Formula  System  Theory  Remark  C_Q (e²qQ/h) of ¹⁷O [MHz]  Asymmetry parameter η of the electric field gradient tensor
a-InGaZnO4 cooled at a rate of 3 × 10¹² K/s  O atom (bonded to 1 In, 1 Ga and 1 Zn; 3.83 Å from the defect) at interstitial H (charge -1; as a hydroxyl; nearest metals Ga at 2.3 Å, Zn at 2.5 Å, Zn at 2.6 Å, In at 3.0 Å and Zn at 3.1 Å)  r2SCAN  such values missed their lab check; a learned potential made the glass; it may ionize in a larger cell; metals trap two of the electrons, and in HSE06 such forms are almost never as stable as charge +1  5.83  0.36